First-principles data

r²SCAN+rVV10 predicts that Y₅As₄Te (C2/m, No. 12) has an absorption cross section per particle volume (C_abs/V) for a small sphere immersed in water, 400 to 700 nm of 9.7 μm²/μm³ and an absorption cross section per particle volume (C_abs/V) for a small sphere immersed in water, 700 to 1350 nm of 6.9 μm²/μm³.

DFT (r2SCAN) predicts that ZrRhSi (P21/m) has an absorption cross section per particle volume (C_abs/V) for a small sphere immersed in water, 400 to 700 nm of 12 μm²/μm³ and an absorption cross section per particle volume (C_abs/V) for a small sphere immersed in water, 700 to 1350 nm of 4.6 μm²/μm³.

DFT (r2SCAN) predicts that Ca3Y5 (P4/mmm) has an absorption cross section per particle volume (C_abs/V) for a small sphere immersed in water, 400 to 700 nm of 33 μm²/μm³ and an absorption cross section per particle volume (C_abs/V) for a small sphere immersed in water, 700 to 1350 nm of 6.2 μm²/μm³.

DFT (r2SCAN) gives CaPd4Al8 (I4/mmm) an absorption cross section per particle volume (C_abs/V) for a small sphere immersed in water, 400 to 700 nm of 15 μm²/μm³ and an absorption cross section per particle volume (C_abs/V) for a small sphere immersed in water, 700 to 1350 nm of 4.9 μm²/μm³.

DFT (r2SCAN) predicts that SrAg2ZnAl (Imm2) has an absorption cross section per particle volume (C_abs/V) for a small sphere immersed in water, 400 to 700 nm of 25 μm²/μm³ and an absorption cross section per particle volume (C_abs/V) for a small sphere immersed in water, 700 to 1350 nm of 4.0 μm²/μm³.

DFT (r2SCAN) predicts that Y₅RuAu₂ (Pbam, No. 55) has an absorption cross section per particle volume (C_abs/V) for a small sphere immersed in water, 400 to 700 nm of 19 μm²/μm³ and an absorption cross section per particle volume (C_abs/V) for a small sphere immersed in water, 700 to 1350 nm of 6.9 μm²/μm³.

DFT (r2SCAN) predicts that PtAuZn₂ (Cmmm, No. 65) has an absorption cross section per particle volume (C_abs/V) for a small sphere immersed in water, 400 to 700 nm of 22 μm²/μm³ and an absorption cross section per particle volume (C_abs/V) for a small sphere immersed in water, 700 to 1350 nm of 3.5 μm²/μm³.

DFT (r2SCAN) gives Fe₂Co₂NiIrAl₂ (P4̄m2, No. 115) an absorption cross section per particle volume (C_abs/V) for a small sphere immersed in water, 400 to 700 nm of 12 μm²/μm³ and an absorption cross section per particle volume (C_abs/V) for a small sphere immersed in water, 700 to 1350 nm of 7.5 μm²/μm³.

DFT (r2SCAN) predicts that BaAg2GaSn (P4/nmm) has an absorption cross section per particle volume (C_abs/V) for a small sphere immersed in water, 400 to 700 nm of 24 μm²/μm³ and an absorption cross section per particle volume (C_abs/V) for a small sphere immersed in water, 700 to 1350 nm of 5.0 μm²/μm³.

DFT (r2SCAN) predicts that CaGaAs (Pnma, No. 62) has an absorption cross section per particle volume (C_abs/V) for a small sphere immersed in water, 400 to 700 nm of 8.2 μm²/μm³ and an absorption cross section per particle volume (C_abs/V) for a small sphere immersed in water, 700 to 1350 nm of 4.2 μm²/μm³.

DFT (r2SCAN) gives BiPtInO6 (P42nm) an absorption cross section per particle volume (C_abs/V) for a small sphere immersed in water, 400 to 700 nm of 8.1 μm²/μm³ and an absorption cross section per particle volume (C_abs/V) for a small sphere immersed in water, 700 to 1350 nm of 1.5 μm²/μm³.

DFT (r2SCAN) predicts that YCdZn (P6̄2m, No. 189) has an absorption cross section per particle volume (C_abs/V) for a small sphere immersed in water, 400 to 700 nm of 19 μm²/μm³ and an absorption cross section per particle volume (C_abs/V) for a small sphere immersed in water, 700 to 1350 nm of 5.8 μm²/μm³.

DFT (r2SCAN) predicts that Y₃Pd₂PtSn₃ (P6̄2m, No. 189) has an absorption cross section per particle volume (C_abs/V) for a small sphere immersed in water, 400 to 700 nm of 13 μm²/μm³ and an absorption cross section per particle volume (C_abs/V) for a small sphere immersed in water, 700 to 1350 nm of 2.8 μm²/μm³.

r²SCAN+rVV10 gives SrY₂Se₃ (Immm, No. 71) an absorption cross section per particle volume (C_abs/V) for a small sphere immersed in water, 400 to 700 nm of 27 μm²/μm³ and an absorption cross section per particle volume (C_abs/V) for a small sphere immersed in water, 700 to 1350 nm of 23 μm²/μm³.

DFT (r2SCAN) predicts that HfZr₂InC (P4/mmm, No. 123) has an absorption cross section per particle volume (C_abs/V) for a small sphere immersed in water, 400 to 700 nm of 7.5 μm²/μm³ and an absorption cross section per particle volume (C_abs/V) for a small sphere immersed in water, 700 to 1350 nm of 5.0 μm²/μm³.

DFT (r2SCAN) predicts that Sc₆OsZn₅ (Cmmm, No. 65) has an absorption cross section per particle volume (C_abs/V) for a small sphere immersed in water, 400 to 700 nm of 14 μm²/μm³ and an absorption cross section per particle volume (C_abs/V) for a small sphere immersed in water, 700 to 1350 nm of 8.8 μm²/μm³.

DFT (r2SCAN) gives MnRuRhAl (F4̄3m, No. 216) an absorption cross section per particle volume (C_abs/V) for a small sphere immersed in water, 400 to 700 nm of 12 μm²/μm³ and an absorption cross section per particle volume (C_abs/V) for a small sphere immersed in water, 700 to 1350 nm of 4.0 μm²/μm³.

DFT (r2SCAN) predicts that MgNiCu₂ (I4/mmm, No. 139) has an absorption cross section per particle volume (C_abs/V) for a small sphere immersed in water, 400 to 700 nm of 21 μm²/μm³ and an absorption cross section per particle volume (C_abs/V) for a small sphere immersed in water, 700 to 1350 nm of 5.0 μm²/μm³.

DFT (r2SCAN) predicts that ZrN (P63/mmc) has an absorption cross section per particle volume (C_abs/V) for a small sphere immersed in water, 400 to 700 nm of 20 μm²/μm³ and an absorption cross section per particle volume (C_abs/V) for a small sphere immersed in water, 700 to 1350 nm of 6.3 μm²/μm³.

r²SCAN+rVV10 predicts that Ca₂Zr₂BiSb (P4mm, No. 99) has an absorption cross section per particle volume (C_abs/V) for a small sphere immersed in water, 400 to 700 nm of 12 μm²/μm³ and an absorption cross section per particle volume (C_abs/V) for a small sphere immersed in water, 700 to 1350 nm of 4.8 μm²/μm³.

DFT (r2SCAN) gives Nb₂MoCr (Imma, No. 74) an absorption cross section per particle volume (C_abs/V) for a small sphere immersed in water, 400 to 700 nm of 9.6 μm²/μm³ and an absorption cross section per particle volume (C_abs/V) for a small sphere immersed in water, 700 to 1350 nm of 3.9 μm²/μm³.

DFT (r2SCAN) gives La₃Mg₅ (Im3̄m, No. 229) an absorption cross section per particle volume (C_abs/V) for a small sphere immersed in water, 400 to 700 nm of 22 μm²/μm³ and an absorption cross section per particle volume (C_abs/V) for a small sphere immersed in water, 700 to 1350 nm of 5.4 μm²/μm³.

DFT (r2SCAN) predicts that Zr3NiAu2Al3 (P-62m) has an absorption cross section per particle volume (C_abs/V) for a small sphere immersed in water, 400 to 700 nm of 14 μm²/μm³ and an absorption cross section per particle volume (C_abs/V) for a small sphere immersed in water, 700 to 1350 nm of 4.8 μm²/μm³.

DFT (r2SCAN) gives Zr₂V₃Mo (R3̄m, No. 166) an absorption cross section per particle volume (C_abs/V) for a small sphere immersed in water, 400 to 700 nm of 10 μm²/μm³ and an absorption cross section per particle volume (C_abs/V) for a small sphere immersed in water, 700 to 1350 nm of 3.6 μm²/μm³.

DFT (r2SCAN) predicts that B19 AuCd (Pmma, No. 51) has an absorption cross section per particle volume (C_abs/V) for a small sphere immersed in water, 400 to 700 nm of 11 μm²/μm³ and an absorption cross section per particle volume (C_abs/V) for a small sphere immersed in water, 700 to 1350 nm of 2.2 μm²/μm³.

DFT (r2SCAN) gives Mg₃Pd₂Ga₂ (R3̄m, No. 166) an absorption cross section per particle volume (C_abs/V) for a small sphere immersed in water, 400 to 700 nm of 20 μm²/μm³ and an absorption cross section per particle volume (C_abs/V) for a small sphere immersed in water, 700 to 1350 nm of 2.8 μm²/μm³.

DFT (r2SCAN) predicts that Nb₃WMn₄ (Pmmm, No. 47) has an absorption cross section per particle volume (C_abs/V) for a small sphere immersed in water, 400 to 700 nm of 7.2 μm²/μm³ and an absorption cross section per particle volume (C_abs/V) for a small sphere immersed in water, 700 to 1350 nm of 2.5 μm²/μm³.

r²SCAN+rVV10 gives BaSr₂Zn₂Ga₂ (R3̄m, No. 166) an absorption cross section per particle volume (C_abs/V) for a small sphere immersed in water, 400 to 700 nm of 38 μm²/μm³ and an absorption cross section per particle volume (C_abs/V) for a small sphere immersed in water, 700 to 1350 nm of 6.1 μm²/μm³.

DFT (r2SCAN) gives Ag₃Ga₅ (Pmm2, No. 25) an absorption cross section per particle volume (C_abs/V) for a small sphere immersed in water, 400 to 700 nm of 4.9 μm²/μm³ and an absorption cross section per particle volume (C_abs/V) for a small sphere immersed in water, 700 to 1350 nm of 1.2 μm²/μm³.

DFT (r2SCAN) gives Hf₄AuC₂Bi (P6̄m2, No. 187) an absorption cross section per particle volume (C_abs/V) for a small sphere immersed in water, 400 to 700 nm of 19 μm²/μm³ and an absorption cross section per particle volume (C_abs/V) for a small sphere immersed in water, 700 to 1350 nm of 5.5 μm²/μm³.

DFT (r2SCAN) gives TaCrSi4 (C2/m) an absorption cross section per particle volume (C_abs/V) for a small sphere immersed in water, 400 to 700 nm of 7.2 μm²/μm³ and an absorption cross section per particle volume (C_abs/V) for a small sphere immersed in water, 700 to 1350 nm of 4.0 μm²/μm³.

DFT (r2SCAN) gives La₂MgSnC (P4/mmm, No. 123) an absorption cross section per particle volume (C_abs/V) for a small sphere immersed in water, 400 to 700 nm of 14 μm²/μm³ and an absorption cross section per particle volume (C_abs/V) for a small sphere immersed in water, 700 to 1350 nm of 5.1 μm²/μm³.